bare NiSi(010) surface, indexed in Pnma with b as the shortest axis, reaction Hf(NMe2)4 → C8H23HfN4* + H* (by C-H scission; Hf(NMe2)4 = tetrakis(dimethylamido)hafnium) at a full inhibitor layer of aniline (bound by aniline → C6H6N* + H*; 2.7 per nm²), less one molecule per cell,, surface cell area 1.13 nm² | r2SCAN+rVV10 (remark: not checked against measurements; the slab has a lower form) | ΔE, separated reactants → adsorbed products: -0.54 eV
clean Mo(110), reaction MoF6 → MoF4* + F* + F* at a full inhibitor layer of butanal (bound by butanal → C4H7O* + ½ H2; 5.9 per nm²), less one molecule per cell,, surface cell area 1.54 nm² | r2SCAN+rVV10 (remark: not checked against measurements; the inhibitors move aside, over an unknown barrier) | ΔE, separated reactants → adsorbed products: -3.16 eV
Si(100)-(2×1), with one H on each dimer atom, carrying the product of Ru(chd)(CO)3 → Ru(chd)(CO)2* + CO, reaction RuH(chd)(CO)2* + H2 → RuH2(CO)2(chd·H)*, 1.18 nm² cell | rev-vdW-DF2//r2SCAN+rVV10 (remark: not checked against measurements; other bonds change too) | ΔE, separated reactants → adsorbed products: 0.48 eV
clean W(110), reaction Mo(MeCp)(CO)2(NO) → O* + C8H7MoNO2* (Mo(MeCp)(CO)2(NO) = dicarbonyl(methylcyclopentadienyl)(nitrosyl)molybdenum) at a full inhibitor layer of aniline (bound by aniline → C6H6N* + ½ H2; 2.7 per nm²), less one molecule per cell,, surface cell area 1.48 nm² | r2SCAN+rVV10 (remark: not checked against measurements) | ΔE, separated reactants → adsorbed products: -7.63 eV
amorphous SiO2 surface with 4.1 OH per nm², after Ru(cymene)(chd) adsorption via H transfer from O-H* to chd, giving O-Ru(cymene)(chd·H)*, reaction Ru(cymene)(chd·H)* + H2 → RuH(cymene)* + chd·H2, surface cell area 1.45 nm² | rev-vdW-DF2//r2SCAN+rVV10 (remark: not checked against measurements; a structure isn't fully relaxed; one patch of a glass that a learned potential made; the precursor's own reaction is doubtful; the slab has a lower form) | ΔE, separated reactants → adsorbed products: 0.94 eV | reaction energy between isolated reactants and isolated products: 1.06 eV | reaction energy for desorption of the gaseous product: 0.12 eV
amorphous HfO2 surface bearing 6.7 OH groups per nm², reaction CoCp2 → Co(C5H5)* + C5H5* (CoCp2 = bis(cyclopentadienyl)cobalt), surface cell area 1.19 nm² | r2SCAN+rVV10 (remark: not checked against measurements; a structure isn't fully relaxed; its electronic state is in doubt; one patch of a glass that a learned potential made) | ΔE, separated reactants → adsorbed products: 0.13 eV
β-Si3N4(0001) with 6.0 Si-H and 6.0 NH per nm², reaction Si-H* + HfCp(NMe2)3 → Si-Hf(C5H5)(NMe2)2* + HNMe2 (HfCp(NMe2)3 = (cyclopentadienyl)tris(dimethylamido)hafnium), 1.50 nm² cell | ωB97M-V//r2SCAN+rVV10 (remark: not checked against measurements) | reaction energy between isolated reactants and isolated products: 0.69 eV
amorphous MoO3, OH coverage 4.1 nm⁻² (native MoOx model), reaction Ru(EtCp)2 → C14H17Ru* + H* (by C-H scission; Ru(EtCp)2 = bis(ethylcyclopentadienyl)ruthenium) at a full inhibitor layer of aniline (bound by aniline + OH* → C6H6N* + H2O; 2.7 per nm²), less one molecule per cell,, surface cell area 1.46 nm² | optB88-vdW//r2SCAN+rVV10 (remark: not checked against measurements; a structure isn't fully relaxed; its electronic state is in doubt; one patch of a glass that a learned potential made) | ΔE, separated reactants → adsorbed products: -0.43 eV
amorphous WO3 with an OH density of 4.1 nm⁻², as a model of native W oxide, reaction O-[C5H13O2Si]* + MoO2Cl2 → O-MoOCl2(O[C5H13O2Si])* at a full inhibitor layer of trimethoxy(propyl)silane (bound by Si(nPr)(OMe)3 + H* → SiC5H13O2* + CH4O; 2.0 per nm²), less one molecule per cell,, surface cell area 1.46 nm² | optB88-vdW//r2SCAN+rVV10 (remark: not checked against measurements; one patch of a glass that a learned potential made) | ΔE, separated reactants → adsorbed products: -0.18 eV
clean Cu(111), reaction [C6H5O]* + HfCl4 → Cl* + [C6H5O]HfCl3 at a full inhibitor layer of phenol (bound by phenol → C6H5O* + ½ H2; 4.7 per nm²), less one molecule per cell,, surface cell area 1.48 nm² | rev-vdW-DF2//r2SCAN+rVV10 (remark: not checked against measurements) | reaction energy between isolated reactants and isolated products: -0.54 eV
bare TiN(100), reaction Ru(EtCp)(NC4H4) → Ru(NC4H4)* + EtCp* (Ru(EtCp)(NC4H4) = (ethylcyclopentadienyl)(pyrrolyl)ruthenium), 1.16 nm² cell | r2SCAN+rVV10 (remark: not checked against measurements) | ΔE, separated reactants → adsorbed products: -1.71 eV
Ru(0001) with a (2×2) overlayer of 0.25 ML O in hcp hollow sites, reaction MoCl5 → MoCl4* + Cl*, surface cell area 1.01 nm² | r2SCAN+rVV10 (remark: not checked against measurements) | reaction energy with the products still adsorbed and the surface annealed, referenced to the separated reactants: -4.85 eV
clean Co(0001), reaction [C5H7O2]* + CoCp(CO)2 → [C5H7O2]Co(C5H5)(CO)* + CO (CoCp(CO)2 = dicarbonyl(cyclopentadienyl)cobalt) at a full inhibitor layer of acetylacetone (enol) (bound by Hacac → C5H7O2* + ½ H2; 2.7 per nm²), less one molecule per cell,, surface cell area 1.47 nm² | optB88-vdW//r2SCAN+rVV10 (remark: not checked against measurements) | ΔE, separated reactants → adsorbed products: -1.18 eV | reaction energy between isolated reactants and isolated products: 0.06 eV
2×1 reconstruction of the Si0.5Ge0.5 (100) surface terminated with one hydrogen per dimerized atom, reaction Ge-H* + Ru(dmbd)(CO)3 → Ge-Ru(CO)3(dmbd·H)* (Ru(dmbd)(CO)3 = tricarbonyl(2,3-dimethylbutadiene)ruthenium), surface cell area 1.22 nm² | rev-vdW-DF2//r2SCAN+rVV10 (remark: not checked against measurements; one random arrangement of the alloy) | ΔE, separated reactants → adsorbed products: -0.37 eV
bare WC(0001) with W termination, reaction C4H12NSi* → CH3* + C3H9NSi* at a full inhibitor layer of (dimethylamino)trimethylsilane (bound by SiMe3(NMe2) → SiC4H12N* + CH3*; 1.1 per nm²), surface cell area 0.88 nm² | RPBE//r2SCAN+rVV10 (remark: r2SCAN+rVV10 missed its lab check on layers' densities and losses; the products may lie far above their lowest places) | E_rxn, adsorbed final state: 0.04 eV
amorphous InGaZnO4 with 6.9 OH per nm², reaction Ru(dmbd)(CO)3 → Ru(dmbd)(CO)2* + CO (Ru(dmbd)(CO)3 = tricarbonyl(2,3-dimethylbutadiene)ruthenium), 1.16 nm² cell | optB88-vdW//r2SCAN+rVV10 (remark: not checked against measurements; one patch of a glass that a learned potential made; the slab has a lower form) | ΔE, separated reactants → adsorbed products: -0.07 eV | reaction energy between isolated reactants and isolated products: 0.30 eV | reaction energy for desorption of the gaseous product: 0.36 eV
wurtzite CoO(0001) with 5.7 bridging OH per nm² (a model of native cobalt oxide), reaction O-[C6H11]* + MoO2Cl2 → O-MoOCl2(O[C6H11])* at a full inhibitor layer of 3-hexyne (bound by hexyne + H* → C6H11*; 2.8 per nm²), surface cell area 1.40 nm² | r2SCAN+rVV10 (remark: not checked against measurements) | ΔE, separated reactants → adsorbed products: -0.46 eV
model ruthenium native oxide, disordered RuO2 on Ru(0001), OH density 3.8 per nm², reaction O-H* + Hf(NMe2)4 → O-Hf(NMe2)3* + HNMe2 (Hf(NMe2)4 = tetrakis(dimethylamido)hafnium) at a full inhibitor layer of 3-hexyne (bound by hexyne → C6H10*; 0.6 per nm²), surface cell area 1.57 nm² | optB88-vdW//r2SCAN+rVV10 (remark: not checked against measurements; its electronic state is in doubt; one patch of a glass that a learned potential made) | ΔE, separated reactants → adsorbed products: -3.30 eV
hydroxylated rutile SnO2(110), with 4.7 terminal OH and 4.7 bridging OH per nm², reaction O-H* + MoO2Cl2 → O-MoOCl2(OH)*, 1.29 nm² cell | ωB97M-V//r2SCAN+rVV10 (remark: not checked against measurements; other bonds change too; sensitive to the slab's thickness; the product is barely a minimum) | ΔE, separated reactants → adsorbed products: -0.74 eV
amorphous TiO2 with 4.1 OH per nm², carrying the product of O-H* + Mo(cht)(CO)3 → O-Mo(CO)3(cht·H)*, reaction Mo(CO)3(cht·H)* + H2 → Mo(CO)2(cht·H)(H2)* + CO, 1.46 nm² cell | ωB97M-V//r2SCAN+rVV10 (remark: not checked against measurements; one patch of a glass that a learned potential made) | ΔE, separated reactants → adsorbed products: 0.36 eV | reaction energy between isolated reactants and isolated products: 0.71 eV | reaction energy for desorption of the gaseous product: 0.35 eV
GaN(0001) with three OH and one H2O per four surface Ga atoms, reaction O-H* + MoO2Cl2 → O-MoO2Cl* + HCl, surface cell area 1.05 nm² | r2SCAN+rVV10 (remark: not checked against measurements; other bonds change too; the polar slab has an unscreened field; the slab has a lower form) | ΔE, separated reactants → adsorbed products: -0.80 eV | reaction energy between isolated reactants and isolated products: -0.38 eV | reaction energy for desorption of the gaseous product: 0.42 eV
bare NiAl(110) surface, reaction MoOCl4 → MoCl4* + O*, surface cell area 0.92 nm² | RPBE//r2SCAN+rVV10 (remark: not checked against measurements) | ΔE, separated reactants → adsorbed products: -1.19 eV
bare CoSi2(111), ending in a Si-Co-Si trilayer, reaction C5H14NSi* → CH3* + C4H11NSi* at a full inhibitor layer of (dimethylamino)trimethylsilane (bound by SiMe3(NMe2) → SiC5H14N* + H*; 2.7 per nm²), 1.10 nm² cell | RPBE//r2SCAN+rVV10 (remark: r2SCAN+rVV10 missed its lab check on layers' densities and losses; the products may lie far above their lowest places) | E_rxn, adsorbed final state: 0.98 eV
hydroxylated hexagonal La2O3(0001) slab with a surface OH concentration of 10.0 nm⁻², reaction [C4H9S]* + HfCl4 → Cl* + [C4H9S]HfCl3 at a full inhibitor layer of butanethiol (bound by BuSH + OH* → C4H9S* + H2O; 5.8 per nm²), surface cell area 1.20 nm² | r2SCAN+rVV10 (remark: not checked against measurements; other bonds change too; the slab has a lower form; the surface has many forms, and lower ones may exist) | ΔE, separated reactants → adsorbed products: 1.76 eV | reaction energy between isolated reactants and isolated products: 0.01 eV